PBEsol on r2SCAN geometries gives interstitially incorporated Li in amorphous GeS2 (q = +1, mean over supercells) (remark: not checked against measurements; a learned potential made the glass; the guest binds to a flaw of the glass in some cells) an energy barrier to migrate 10 Å from the most stable site of 0.34 eV.

r2SCAN meta-GGA gives interstitially incorporated Ir in amorphous GeSe (q = 0, mean over supercells) (remark: not checked against measurements; a learned potential made the glass; charge or spin leaves the guest in some cells; a saddle is unconfirmed; a lower path may be missing) an energy barrier to migrate 10 Å from the most stable site of 2.69 eV.